Calculated properties

- C12H10N2Te2 (P1): MN15-L calculated band gap 1.9 eV
- In2AlAs3 (Cm): HSE06@PBE calculated band gap 1.0 eV
- Pt2Si3 (P63/mmc), at 8 GPa: HSE calculated band gap 0.0 eV
- LaAlSe3 (R-3c): HSE calculated band gap 1.3 eV
- InGaAlS3 (Cm): HSE06+D3(BJ) calculated band gap 2.4 eV
- Ba2ZnAsBi (P21/m), -2% biaxial strain in the (010) plane: HSE calculated band gap 0.8 eV
- Ta3Mo5 (Imm2), at 8 GPa: HSE12s calculated band gap 0.0 eV
- Pb4MnSe2Te3 (I4mm), -2.4% biaxial strain in the (001) plane: PBEsol+DMFT (remark: not the ground state) calculated band gap 0.6 eV
- SnHg3S4 (Pmm2): r²SCAN calculated band gap 0.5 eV
- Pb5CdSeTe5 (P3m1), on the lattice of Pb5ZnSeTe5: vdW-DF2 calculated band gap 0.7 eV
- Hg7Se5Te2 (R3m), -0.75% biaxial strain in the (0001) plane: GGA-PBEsol calculated band gap 0.0 eV
- MnPtO4 (C2/m): rev-vdW-DF2 calculated band gap 0.6 eV